DFT results

According to r²SCAN, Sr2InTcO6 in P21/c has a site moments (Tc) of 1.11 μB.